Simulation summary

compound; system; method; remark; result
CoCl adsorbed on Co/Si-terminated CoSi(100) precovered with 15.4 Si per nm²; 1.17 nm² cell; RPBE//rev-vdW-DF2; the same calculation in rev-vdW-DF2 missed its lab check on clean surfaces; "formation energy referenced to solid Co and gas-phase HCl and H2 -0.95 eV; coverage-induced change in adsorption energy from the clean surface (positive if weaker) -0.37 eV"
F at an interstitial site in amorphous In-Ga-Zn oxide (In:Ga:Zn = 2:1:1 at. ratio); fluoride site in the -1 state, F bound to 2 In (2.21, 2.25 Å), EF at the CB edge, ref. ½F2; DFT (r2SCAN); "a learned potential made the glass; not checked against measurements; one site in one model; includes a lasting rearrangement of the glass"; E_f (q = -1) -3.12 eV
a-In-Ga-O (In:Ga = 1:2) containing an O_i defect; at a site where it rests at charge 0 as a peroxide ion, with O bonded to Ga at 2.00 Å, In at 2.27 Å, and O bonded to Ga at 1.91 Å, Ga at 2.02 Å, Fermi level at the conduction band minimum, against ½O2; HISS; "a learned potential made the glass; not checked against measurements, and a related check on crystals missed; a single hole may be bound too weakly; one site in one model"; E_f (q = -1) -0.28 eV
interstitial hydrogen near the interfaces of Si3N4 with the two polar faces of GaN; 5.4 Å into the GaN from interface 2, the N face, (000-1), of GaN against Si3N4, bonded to 1 Ga + 1 N at charge +1, bonded to 3 Ga at charge -1, Fermi level at the VBM of GaN, against H2 molecules; hybrid DFT (HSE06); "one site in one model; the H stays a proton, with its electrons on the stack's own atoms; not checked against measurements"; E_f (q = 0) 2.91 eV
SiH2F adsorbate on PtSi(011) with Si termination, indexed with axes b < a < c; -; RPBE//rev-vdW-DF2; the same calculation in rev-vdW-DF2 missed its lab check; E_form (ref. HF(g), SiH4(g), H2(g)) -1.54 eV
CH3CNHCH adsorbed on Rh(111); -; r²SCAN+rVV10//rev-vdW-DF2; "the same calculation in rev-vdW-DF2 missed its lab check; the slab's lower magnetic state isn't used"; E_form (ref. CH4(g), NH3(g), H2(g)) 2.73 eV
SiCl surface species on a NiSi2(111) slab with silicon termination; -; RPBE//rev-vdW-DF2; the same calculation in rev-vdW-DF2 missed its lab check; E_form (ref. SiH4(g), HCl(g), H2(g)) -0.44 eV
CH2C on Si-terminated RhSi(011) in the MnP structure, indexed with b < a < c; -; optB88-vdW//rev-vdW-DF2; the same calculation in rev-vdW-DF2 missed its lab check; reaction energy of formation from gaseous CH4 and gaseous H2 2.83 eV